DFT results

[RPBE ΔSCF on r2SCAN+rVV10 geometries] bare TiN(100), surface Ti atom (bonded to 5 N, and to Si of the adsorbate; level with the adsorbate-free surface's top heavy atom) beside intact adsorbed SiH3, coverage 0.86 per nm² (remark: its lab check passed, but had no case like this): core-level Ti 2p3/2 binding-energy shift (relative to the substrate's own line) = 0.07 eV